1. low-density amorphous InGaZnO4 (5.24 g/cm³), In atom (neighbours O at 2.02, 2.11, 2.13, 2.15 and 2.18 Å; nearest metal In at 3.10 Å; 4.56 Å from the defect) at interstitial H (charge 0; as H on metal; nearest metals Zn at 1.7 Å, Zn at 2.3 Å, Zn at 2.9 Å, Ga at 3.1 Å and In at 3.4 Å): r2SCAN (remark: a learned potential made the glass; this method's Ga and In couplings were 30 to 70% too small in two measured radicals; the isotropic part lacks core polarization; this form is never the stable one in HSE06) isotropic ¹¹⁵In hyperfine coupling 14.8 MHz, principal ¹¹⁵In hyperfine value (smallest in size) 9.5 MHz, principal ¹¹⁵In hyperfine value (middle in size) 10.7 MHz, principal ¹¹⁵In hyperfine value (largest in size) 24.1 MHz
2. a-In–Ga–Zn–O with cation ratio In:Ga:Zn = 4:1:1, In atom (neighbours O at 2.09, 2.09, 2.11, 2.24, 2.30 and 2.51 Å; nearest metal Zn at 3.23 Å; 2.45 Å from the defect) at interstitial H (charge 0; as H on metal; nearest metals Zn at 1.7 Å, In at 2.5 Å, In at 2.7 Å, Zn at 2.9 Å and In at 3.1 Å): r2SCAN (remark: a learned potential made the glass; the structure isn't a minimum in HSE06; this method's Ga and In couplings were 30 to 70% too small in two measured radicals; the isotropic part lacks core polarization; this form is never the stable one in HSE06) isotropic ¹¹⁵In hyperfine coupling -100 MHz, principal ¹¹⁵In hyperfine value (smallest in size) -97.0 MHz, principal ¹¹⁵In hyperfine value (middle in size) -100 MHz, principal ¹¹⁵In hyperfine value (largest in size) -103 MHz
3. a-In–Ga–Zn–O with cation ratio In:Ga:Zn = 1:2:1, In atom (neighbours O at 2.05, 2.10, 2.13, 2.16, 2.28 and 2.51 Å; nearest metal Ga at 2.81 Å; 4.12 Å from the defect) at interstitial H (charge 0; as unbonded H; nearest metals Zn at 2.3 Å, Ga at 2.5 Å, Zn at 2.7 Å, Ga at 2.7 Å and In at 2.7 Å): HSE06 on r²SCAN geometries (remark: a learned potential made the glass; this method's Ga and In couplings were 30 to 70% too small in two measured radicals; the isotropic part lacks core polarization; this form is never the stable one in HSE06) isotropic ¹¹⁵In hyperfine coupling 122 MHz, principal ¹¹⁵In hyperfine value (smallest in size) 114 MHz, principal ¹¹⁵In hyperfine value (middle in size) 114 MHz, principal ¹¹⁵In hyperfine value (largest in size) 139 MHz